DFT results

Crystal	Space group	Functional	Remark	Heat of formation [eV atom⁻¹]
tetragonal CdPd$_2$Ce$_2$	P4/mbm	SevenNet-0 (machine-learned potential)	-	-0.67
monoclinic FeMnB$_8$	P2/m	LDA	doubtful: it includes the strain energy of another functional's geometry	-0.28
rhombohedral Sn$_2$O$_3$	R$\bar{3}$	r²SCAN+rVV10	-	-1.70
Sr3Ca5Ni2S12	R32	HSE06	-	-1.60
orthorhombic Bi$_3$Sn$_2$Au$_6$Sb	Amm2	r2SCAN	-	-0.02
PdAuAgCu	P4mm	PBEsol	-	-0.08
InGaAl8P8Sb2	C2	PBEsol	-	-0.40
rhombohedral Sb$_2$S$_2$Te	R3m	PBEsol+D3(BJ)-ATM	-	-0.30
K3P2RbZn	R3m	rSCAN	doubtful: it includes the strain energy of another functional's geometry	-0.49
rhombohedral CuAgF$_6$	R$\bar{3}$	SevenNet-0 (machine-learned potential)	-	-1.14
orthorhombic CoCr$_6$Mn$_2$	Immm	PBEsol	-	0.08
monoclinic Al$_5$Co$_2$Ti$_4$	P2/m	MS-PBEl	-	-0.43
MgTiAu4	Cmmm	MS-PBEl	doubtful: it includes the strain energy of another functional's geometry	-0.59
orthorhombic Sn$_4$Mn$_4$Y$_2$La	Immm	HSE06	doubtful: it includes the strain energy of another functional's geometry	-0.53
monoclinic Cd$_2$Cs$_2$OSe$_2$	C2/m	LDA	doubtful: it includes the strain energy of another functional's geometry	-1.09
CaRuO3	Pnma	MACE-MPA-0 (machine-learned potential)	-	-1.96
monoclinic Ir$_2$Ba$_2$S$_3$O	Pm	LAK	doubtful: it includes the strain energy of another functional's geometry	-1.39
orthorhombic Zn$_6$La$_2$SiGe	Amm2	MACE-MPA-0 (machine-learned potential)	-	-0.47
trigonal Cu$_2$YAs$_2$	P$\bar{3}$m1	PBEsol	-	-0.63
hexagonal Zn$_3$Se$_2$Te	P6$_3$mc	HSE06	-	-0.76
orthorhombic Sr$_2$Ba$_2$LiB$_3$N$_6$	Fmmm	PET-OMAD-S (machine-learned potential)	-	-1.11
tetragonal Cu$_2$Ag$_2$Co	I4/mmm	MACE-MPA-0 (machine-learned potential)	-	0.17
CuBiO3	Pnma	HSE06	doubtful: it includes the strain energy of another functional's geometry	-0.66
ScFe2CP	Cmcm	PET-OMat-S (machine-learned potential)	-	-0.74
monoclinic Nb$_2$Fe$_2$O$_7$	C2/m	r²SCAN+rVV10	-	-2.26
tetragonal SnAg$_2$MgSe$_4$	I$\bar{4}$2m	PBEsol+D3	-	-0.43
cubic CrNb	Pm$\bar{3}$m	r²SCAN+rVV10	-	0.18
Sc2Pt2In	P4/mbm	HSE06	doubtful: it includes the strain energy of another functional's geometry	-1.20
tetragonal Au$_2$Nb$_3$	I4/mmm	vdW-DF2	doubtful: it includes the strain energy of another functional's geometry	-0.06
monoclinic GaInAg$_2$Au$_8$	C2/m	LDA	doubtful: it includes the strain energy of another functional's geometry	-0.07
cubic Al$_2$Ti$_6$C	Fm$\bar{3}$m	r2SCAN	doubtful: it includes the strain energy of another functional's geometry	-0.47
tetragonal Al$_2$AgTi	I$\bar{4}$m2	r2SCAN	-	-0.16